Computed values

| Compound | Case | Theory | Remark | Result |
|---|---|---|---|---|
| a-InGaZnO (In:Ga:Zn = 1:3:2) | O atom (bonded to 2 Ga and 1 Zn; 3.49 Å from the defect) at interstitial H (charge -1; as H on metal; nearest metals Zn at 1.7 Å, Zn at 1.7 Å, Ga at 2.8 Å, Ga at 3.0 Å and Ga at 3.4 Å) | r²SCAN | such values missed their lab check; a learned potential made the glass; usually not the lowest form at this charge | oxygen-17 quadrupolar coupling C_Q 6.39 MHz; electric-field-gradient (EFG) asymmetry η 0.60 |
| bond scission of adsorbed CH3C(CH2)(CH3)N that gives CH3C(CH2)CH3* and N* on molybdenum (321) | - | harmonic transition-state theory on optB88-vdW//rev-vdW-DF2 | the same calculation in rev-vdW-DF2 missed its lab check on barriers | log10 of the forward rate constant in s⁻¹ at 200 °C 4.4; log10 of the forward rate constant in s⁻¹ at 300 °C 6.0; log10 of the forward rate constant in s⁻¹ at 400 °C 7.2; log10 k_b (s⁻¹ per site, unit coverages) at 300 °C 3.0 |
| OSG (SiCOH) with a Si-CH2-Si to Si-O-Si ratio of 1:3 (Si32C16O48H32 cell) | reaction Si-O + H2O → Si-OH + H-O of one molecule with one Si-O bond, single reaction site picked for a low TS: breaking bond 1.63 Å, first shell of attacked Si 4 O, first shell of leaving O 2 Si, angle at leaving atom 134° | PBE0-D3(BJ) on r²SCAN+rVV10 geometries | the same calculation in r2SCAN+rVV10 missed its lab check on reaction energies; the glass is a bond-switching model | Δ_rE relative to the infinitely separated molecule and glass, negative if exoergic 0.03 eV |
| gaseous WO2F2 | 10 Pa in 100 Pa of N2 | unimolecular rate theory on CCSD(T)//PBE0-D3(BJ) | the same calculation in ωB97M-V missed its lab check on main-group rates | log10 of the upper limit to the total single-step unimolecular decomposition rate in s⁻¹ at 100 °C -63.2; log10 of the upper limit to the total single-step unimolecular decomposition rate in s⁻¹ at 200 °C -46.4; log10 of the upper limit to the total single-step unimolecular decomposition rate in s⁻¹ at 300 °C -35.6; log10 of the upper limit to the total single-step unimolecular decomposition rate in s⁻¹ at 400 °C -28.1 |